When Mg on Si's site next to interstitial Cu in α-quartz SiO2 (P3221) (charge -1, atom: Cu with 4 O at 1.98 to 2.53 Å, part of the defect) is calculated with DFT (r2SCAN), the ground-state Bader charge of Cu is 0.68 e.
We ran DFT (r2SCAN) on copper diffusion via vacancies in cubic rhodium aluminide (Pm-3m, no. 221) (occupying the Al lattice site, associated with a missing Al atom) and found that its q_Bader(Cu) at the transition state is 0.17 e, its local magnetic moment on Cu in the transition state is 0 μ_B, its transition-state relaxation volume is -0.1 Å^3 and its shortest Cu-Rh interatomic distance at the saddle point is 2.34 Å.
When a complex of sodium on the copper site and sodium on the copper site in cubic cuprous oxide (Pn-3m, no. 224) (q = 0) is calculated with DFT (r2SCAN), the QTAIM charge of a single Cu atom 7.1 Å away from the defect centre is 0.56 e.
When a surface Cu atom (bonded to 9 Cu, and to Cl of the adsorbate; level with the adsorbate-free surface's top heavy atom; one of 9 alike) beside reacted BiCl3 (split into Bi (on Cu) and 3 × Cl (on Cu)) on clean Cu(111) surface (coverage 1.14 × 10¹⁴ cm⁻²) is calculated with r²SCAN on r²SCAN+rVV10 geometries (remark: other products may be lower), the Bader charge on Cu in the ground state is 0.14 e, the Q_Bader of Cu (final state, incl. core-hole charge) is 0.64 e and the range of initial-state Cu 2p3/2 core-level shifts among like atoms (max − min) is 0.12 eV.